{"compound": "Tl2PtSnS4", "space_group": "I4/mcm, No. 140", "method": "r2SCAN+rVV10", "ΔHf [eV/atom]": -0.48}
{"compound": "SbCl4F", "space_group": "I-4, No. 82", "method": "r2SCAN+D4", "ΔHf [eV/atom]": -1.21}
{"compound": "TlS", "space_group": "Cmce, No. 64", "experimental value": "TlS (I4/mcm): formation enthalpy -52.72 kJ/mol (298 K)", "method": "r2SCAN+rVV10", "ΔHf [eV/atom]": -0.24}
{"compound": "CeNiSi2", "space_group": "Cmcm, No. 63", "method": "PBE", "ΔHf [eV/atom]": -0.83}
{"compound": "KFeF3", "space_group": "Cmmm, No. 65", "method": "r2SCAN+U", "ΔHf [eV/atom]": -2.79}
{"compound": "EuRe2B6", "space_group": "Cmmm, No. 65", "method": "PBE", "ΔHf [eV/atom]": -0.35}
{"compound": "LiCa2Ga", "space_group": "Fm-3m, No. 225", "method": "HSE06", "ΔHf [eV/atom]": -0.28}
{"compound": "LuIr3B2", "space_group": "P6/mmm, No. 191", "system": "nonmagnetic calculation", "method": "r2SCAN", "ΔHf [eV/atom]": -0.73}
{"compound": "Cu3Au-type Sc3In", "system": "nonmagnetic calculation", "method": "PBE", "ΔHf [eV/atom]": -0.28}
{"compound": "NaGeB6P", "space_group": "Amm2, No. 38", "method": "r2SCAN", "ΔHf [eV/atom]": -0.06}
{"compound": "Ta3Co2B3Te", "space_group": "C2/m, No. 12", "method": "r2SCAN+rVV10", "ΔHf [eV/atom]": -0.53}
{"compound": "LiTa2B6", "space_group": "P6/mmm, No. 191", "method": "PBE", "ΔHf [eV/atom]": -0.61}